Simulation summary

r2SCAN+rVV10 run on NdAgS2 (space group No. 166) (remark: 4f moments left out) finished: net magnetic moment = 0.0 μB/atom
DFT-HSE06 run on Li4Cd2As2S (space group P-3m1) finished: calculated least direct gap = 1.62 eV, calculated band gap with spin-orbit coupling = 1.52 eV
r2SCANh run on Zn16Sn7TeO32 (space group C2/m) finished: calculated band gap = 1.8 eV
DFT-HSE06 run on Ba6Ti4O13(O2) (space group No. 129) finished: calculated band gap = 3.1 eV
DFT-r2SCAN run on Hf3NiPt2Sn3 (space group No. 44) finished: shear modulus = 76 GPa, Young's modulus = 194 GPa
DFT-r2SCAN run on Mn8AlSi7N16 (space group No. 82), neutral nitrogen monovacancy (VN), N-rich conditions finished: formation energy = 2.8 eV
DFT-r2SCAN run on NaTi2TaC2O2 (space group No. 166) finished: net magnetic moment = 0.0 μB/atom
DFT-r2SCAN run on Al4Si13C15PN3 (space group No. 143), (11-21) face (remark: may be polar) finished: surface energy = 3.4 J/m2
DFT-r2SCAN run on Lu2Si4CN6 (space group No. 14) finished: volume = 11 Å³/atom
r2SCAN+rVV10 run on Ca4Bi2O (space group No. 139) finished: shear modulus = 35 GPa, Young's modulus = 85 GPa
DFT-r2SCAN run on Zr3TaC4 (space group No. 221) finished: net magnetic moment = 0.0 μB/atom
DFT-r2SCAN run on Cs2SrTaO3F3 (space group No. 160) finished: bulk modulus = 66 GPa
r2SCAN+rVV10 run on MgInAsTe (space group P-3m1) finished: formation energy = -0.5 eV/atom
DFT-PBEsol run on ScZr2C3 (space group No. 12) finished: shear modulus = 140 GPa, Young's modulus = 342 GPa
r2SCAN+rVV10 run on K4CdAs2 (space group R-3m) finished: density = 2.64 g/cm³, energy above competing phases = -27 meV/atom, cohesive energy = 2.12 eV/atom
DFT-r2SCAN run on BaAcCu4 (space group C2/m) finished: density = 7.28 g/cm³, energy above competing phases = 36 meV/atom, cohesive energy = 3.60 eV/atom, states at Fermi level = 0.58 per eV per atom